DFT results

adsorbed cyclo[C(C(CH)(CH3))CHCHC(CH2)CHCH] on the Ru(0001) surface by RPBE//rev-vdW-DF2 (remark: the same calculation in rev-vdW-DF2 missed its lab check) => formation energy (against CH4(g) and H2(g)) 10.91 eV
dissociation step Si3H8(a) → SiH3SiH2(a) + SiH3(a) on the Si-terminated (10-11) slab of hexagonal MoSi2 by harmonic transition-state theory on optB88-vdW//rev-vdW-DF2 (remark: the same calculation in rev-vdW-DF2 missed its lab check on barriers; a lower path, on which other bonds change too, may exist; further bonds break past the saddle) => log10 of the forward rate constant in s⁻¹ (200 °C) -0.7, log10 of the forward rate constant in s⁻¹ (300 °C) 1.4, log10 of the forward rate constant in s⁻¹ (400 °C) 2.9, log10 of the reaction probability per collision from the gas (300 °C) -9.7
α-germanium telluride [R3m], Se replacing Te, chemical potentials referenced to the elemental phases by r²SCAN+rVV10 with HSE06 band edges (remark: not checked against measurements) => formation energy with Fermi level in mid gap -0.22 eV, most stable charge with Fermi level in mid gap 0.00 e
gaseous SnFBr, name: bromofluorotin by ωB97M-V without VV10//ωB97X-D3(BJ) (remark: not checked against measurements) => mean static electronic polarizability 9.30 Å³
(100)-(2×1) Si0.5Ge0.5 with one H on each dimer atom, etch step (*Ge)2(*SiH)GeH + HF(g) + HF(g) → (*Ge)2(*SiH)GeF + HF(g) + H2(g) (HF replacing H, with a second HF as the proton's relay), 1.22 nm² slab cell by r²SCAN+rVV10 (remark: this method missed its lab check on barriers; one random arrangement of the alloy) => activation barrier (from the adsorbed state) 1.06 eV, transition-state energy (relative to the separated reactants) 0.45 eV, reverse barrier (from an intermediate) 1.43 eV
uncovered W(110) vs. NH2/NH-terminated amorphous Si3N4 (4.3 and 4.3 per nm² respectively), initial uptake of SiH3(NSi2H6) after the inhibitor aniline (100 Pa; a full layer wherever it stays), 10 Pa precursor partial pressure by transition-state theory on rev-vdW-DF2//r²SCAN+rVV10 (no better than guessing on published processes) (remark: this method missed its lab check on sticking probabilities; first steps on ideal surfaces, not a film's selectivity; one patch of a glass that a learned potential made; the slab has a lower form; this approach missed its lab check on selectivity; uptake on Si3N4 may be too low; uptake on W(110) is rough) => log10 of the uptake rate on W(110) over that on Si3N4 (150 °C) 9.9, log10 of the uptake rate on W(110) over that on Si3N4 (250 °C) 9.0, log10 of the uptake rate on W(110) over that on Si3N4 (350 °C) 8.4
zircon-type hafnium silicate, silicon–oxygen divacancy, ground-state structure at each charge state q by r²SCAN (remark: not checked against measurements) => relaxation volume (charge -3, Fermi level at the valence band top) 8.0 Å³, relaxation volume (charge -3, Fermi level at the conduction band bottom) -3.9 Å³
zinc-blende SiC (3C, F-43m) containing 7.6×10²⁰ P atoms/cm³ in place of 1.56% of the C atoms, periodic dopants in the neutral charge state, lattice vectors of the r2SCAN-relaxed undoped host, spin-orbit effects omitted by HSE06 on r²SCAN geometries (remark: not checked against measurements) => Fermi level above the conduction band edge (undoped host with as many electrons in rigid bands) 0.431 eV, density of states at the Fermi level (undoped host with as many electrons in rigid bands) 2.8e+21 per eV per cm³
gaseous SeMe⁻, singlet, anion of: methylselenium by ωB97X-D3(BJ) => Se-C distance 1.971 Å
amorphous SiO2 with 1.4 free OH per nm², etch step (*O)SiF3 + HF(g) → *OH + SiF4(g) (HF breaking the last Si-O back bond; once the site has reacted with 2 HF), at the Si that starts bonded to F at 1.56, F at 1.57, F at 1.58 and O at 1.59 Å, whose 1.59 Å bond breaks, 1.45 nm² cell by transition-state theory on HSE06-D3(BJ)//r²SCAN+rVV10 with a ωB97M-V cluster correction (remark: r2SCAN+rVV10 missed its lab check on barriers; one patch of a glass that a learned potential made; one site of one small amorphous model; the surface is metastable, as it has a lower form) => log10 of the rate of crossing the barrier in s⁻¹ (from the gas at 1 Torr, per free site, 25 °C) -9.7, log10 of the rate of crossing the barrier in s⁻¹ (from the gas at 1 Torr, per free site, 250 °C) -4.5, log10 of the rate of crossing the barrier in s⁻¹ (from the gas at 1 Torr, per free site, 600 °C) -1.6, log10 of the rate constant of crossing the barrier in s⁻¹ (from the adsorbed state, 25 °C) -7.0, log10 of the rate constant of crossing the barrier in s⁻¹ (from the adsorbed state, 250 °C) 1.6, log10 of the rate constant of crossing the barrier in s⁻¹ (from the adsorbed state, 600 °C) 6.2
bare TiN(100) slab, reaction SiMe(NMe2)3 → C7H20N3Si* + H* (by C-H scission, with the H going to the surface's N; SiMe(NMe2)3 = tris(dimethylamino)(methyl)silane), 1.16 nm² supercell, gas pressure 10 Pa by transition-state theory on rev-vdW-DF2//r²SCAN+rVV10 (remark: this method missed its lab check on sticking probabilities; with estimated vibrations) => log10 of the rate constant of the reaction from the adsorbed state in s⁻¹ (250 °C) 2.1
H2O2 adsorbed on hydroxylated hexagonal La2O3(0001), with 10.0 OH per nm², coverage 0.83 per nm², intact by rev-vdW-DF2//r²SCAN+rVV10 (remark: not checked against measurements; one of several forms of this termination; the surface is metastable, as it has a lower form) => adsorption energy (negative if bound) -1.14 eV